Simulation summary

- InAlSe2 (space group I4/mcm): GGA-PBEsol density of states within about 0.2 eV of the Fermi level 0.092 states/eV per atom
- TiSnSb (space group Fddd), (010) surface, 12.1 Å film: HSE06 hybrid DFT calculated band gap 0.0 eV
- La5Pd2Al (space group Fmmm, no. 69): rev-vdW-DF2 density of states within about 0.4 eV of the Fermi level 1.181 states/eV per atom
- WCr3Al2C2 (space group P3m1): GGA-PBEsol formation energy -0.2 eV/atom
- TiTaO4 (space group P2_1/c, no. 14): HSE12s magnetic moment 0.2 μB/atom
- NaYO2 (space group C2/c), neutral Na vacancy (site 2 of 2), 32-atom cell: DD-RSH-CAM calculated widest gap near the Fermi level 4.802 eV, net spin moment of the cell 1 μB, largest spin moment on one atom 0.512 μB
- KCaBr3 (space group R-3), (0001) surface, 14.3 Å film: HSE12 ionization potential 8.6 eV
- Ba3NbFe2O9 (space group P-3m1, no. 164): r²SCAN+rVV10 largest spin moment on one atom 3.748 μB